First-principles data

FeNi₅ [#123], +3% (001) biaxial strain / EV93 / magnetic moment per atom: 0.98 μ_B/atom
VCo [Pm-3m], +3% uniaxial strain along [111] / HSE03 / magnetic moment per atom: 1.01 μ_B/atom
Re₂Sn₂S₇Se [#156] / LDA / magnetic moment per atom: 0.12 μ_B/atom
Cr₂GeN [#194] / GGA-PBEsol / magnetic moment per atom: 0.19 μ_B/atom
MgCdCoAs₂O₈ [#1], +1.6% biaxial (001) strain at constant perpendicular cell length / HSE / magnetic moment per atom: 0.23 μ_B/atom
NaFe₂BiO₆ [#146], antiferromagnetic order between adjacent (0001) planes / GGA-PBEsol / magnetic moment per atom: 0.20 μ_B/atom
FeB (iron monoboride) [#141], under an applied pressure of 10 GPa / vdW-DF-cx / magnetic moment per atom: 0.65 μ_B/atom [observed: FeB (FeB type, Pnma) at ambient pressure: saturation moment per atom = 0.56 μB (bulk magnetic measurements)]
CoCuO4 [I41md] / rev-vdW-DF2 / magnetic moment per atom: 0.30 μ_B/atom
MnNiP [#129] / GGA-PBEsol / magnetic moment per atom: 0.67 μ_B/atom
Mn₂FeMoO₆ [#146] / HSE (remark: doubtful: the run may have ended in a false, metastable or unconverged electronic or spin state) / magnetic moment per atom: 1.00 μ_B/atom
Mn₂CoS₂O₄ [#8], under uniaxial strain of -0.8% in the [010] direction / LDA / magnetic moment per atom: 0.58 μ_B/atom
Fe8Al3 [R-3m], spins ferromagnetic / GGA-PBEsol / magnetic moment per atom: 1.46 μ_B/atom
MnS₂ (manganese disulfide) [#164], +3.6% biaxial (0001) strain at constant perpendicular cell length / MVS / magnetic moment per atom: 1.00 μ_B/atom
Hf₅MnCo₄ [#123] / GGA-PBEsol / magnetic moment per atom: 0.19 μ_B/atom
Mn₂AlZn [#123] / r²SCAN / magnetic moment per atom: 1.54 μ_B/atom
Tl₂RhF₆ [#225] / GGA-PBEsol / magnetic moment per atom: 0.11 μ_B/atom
MnCuCo₄Sn₂ [#123], +1.5% biaxial (001) strain at constant perpendicular cell length / LDA / magnetic moment per atom: 0.64 μ_B/atom
UAuAs₂ [#129] / PBEsol+SOC (remark: doubtful) / magnetic moment per atom: 0.37 μ_B/atom
Fe₃Co₄Ni₅ [#25], +1% (001) biaxial strain / GGA-PBEsol / magnetic moment per atom: 1.44 μ_B/atom
MnFe₅Al₄ [#123] / GGA-PBEsol / magnetic moment per atom: 0.39 μ_B/atom
Hf2SnV2S10 [P-3m1] / LDA / magnetic moment per atom: 0.14 μ_B/atom
Ni₃Co₄Pt₃ [#156] / HSE / magnetic moment per atom: 1.17 μ_B/atom
RaCr₂Bi₂ [#139], +2% (110) biaxial strain / r²SCAN / magnetic moment per atom: 0.00 μ_B/atom
IrF₄ (iridium tetrafluoride) [#43] / SCAN (remark: doubtful: the smearing may have much effect on the result) / magnetic moment per atom: 0.20 μ_B/atom
MnSe₅F [#1] / rev-vdW-DF2 / magnetic moment per atom: 0.68 μ_B/atom
NaReF6 [R-3m] / GGA-PBEsol / magnetic moment per atom: 0.25 μ_B/atom
Li2MoF6 [P312], -1.5% biaxial strain in the (0001) plane / HSE / magnetic moment per atom: 0.22 μ_B/atom
Ba₂FeTaO₆ (barium iron tantalate) [#123], at the lattice parameters of Sr₂FeTaO₆ / mBEEF (remark: doubtful: the k-mesh, or the interpolation on it, may be too coarse) / magnetic moment per atom: 0.47 μ_B/atom
VPbGe [#151] / PBEsol+SOC / magnetic moment per atom: 0.13 μ_B/atom
PtNi₄ [#87], +2.4% (001) biaxial strain / MS2 / magnetic moment per atom: 0.73 μ_B/atom
Nb2CoAl4 [Cm] / r²SCAN / magnetic moment per atom: 0.22 μ_B/atom
Ti₃Co₂Cu₂ [#139], under an applied pressure of 12 GPa / AM05 / magnetic moment per atom: 0.00 μ_B/atom